DFT results

Zr₂Ge (Pnma); DFT-r2SCAN; volume 20.4 Å³ per atom
thortveitite-type In₂Ge₂O₇ (C2/m), (20-1) surface plane; DFT-r2SCAN; surface energy 1.11 J/m²